First-principles data

According to DFT-PBEsol, TiNbC<sub>2</sub> (space group P4/mmm, no. 123) has a lattice constant a of 3.100 Å, a unit-cell edge length c of 4.367 Å, a mass density of 6.521 g/cc, an average nearest-neighbor distance of 2.184 Å and an average nearest-neighbor distance around C (CN = 6) of 2.189 Å.
According to PBE+D3(BJ), the (110) facet of lithium arsenide (space group Fm-3m, no. 225) (slab thickness = 6.5 Å) (remark: doubtful: it includes the strain energy of another functional's geometry) has a surface formation energy of 1.05 J m⁻².
At the DFT-PBE level, a neutral Mg vacancy in Mg3Pt2Al (space group Fd-3m) (24-atom cell, from the pure elements) (remark: doubtful: it includes the strain energy of another functional's geometry) shows an E<sub>form</sub> of 1.91 eV.
According to rev-vdW-DF2, FeNiCl4 (space group C2/m) has a calculated band gap of 0.00 eV.
At the DFT-PBEsol level, a neutral Pb vacancy in rock-salt PbTe (space group Fm-3m) (32-atom cell, Te-rich) shows an E<sub>form</sub> of 1.47 eV.
According to DFT-PBE, a neutral vacant Ge site (next to 2 S and 1 Se) in a sheet of Ge<sub>2</sub>SSe (simulation box of 32 atoms) has a calculated largest gap near E<sub>F</sub> of 1.184 eV and a calculated HOMO-LUMO gap of 0.000 eV.
At the DFT-PBEsol level, Cu on the Ni site in IrNiAs (space group P4/nmm, no. 129) (doped with 25% copper) shows a lattice constant a of 3.604 Å, a unit-cell edge length c of 6.162 Å, an average distance from the dopant site to its 12 nearest neighbors of 2.609 Å and a volumetric strain based on volume per atom of 1.451 %.
According to DFT-PBEsol, Ni<sub>4</sub>MnAl<sub>3</sub> (space group Im-3m, no. 229) (remark: not the ground state) has a N(E) within ~0.4 eV of E<sub>F</sub> of 0.594 states/eV per atom, a degree of spin polarisation around E<sub>F</sub> of -25.57 %, a polycrystalline shear modulus in the Voigt-Reuss-Hill approximation of 71.75 GPa, a Hill-averaged Young's modulus of 189.3 GPa, a highest zone-center phonon frequency of the computed cell of 363.8 1/cm and a largest local spin magnetic moment μ<sub>spin</sub> of 3.082 Bohr magnetons.